DFT results

crystal; space group; system; method; remark; result
Mg2Zn3S2Se3; Imm2; ε_biax = -1% in the (010) plane; HSE06; -; calculated energy band gap 2.98 eV
GeSi13; Cm; under an applied pressure of 1 GPa; LDA; doubtful; electron band mass 0.25 m₀
C7H7NO2S4; P21/c; at 1 GPa; MGGAC; -; electron band mass 3.07 m₀
Ni2AgSb; P4/mmm; -; r2SCAN; -; volume 14.6 Å3/atom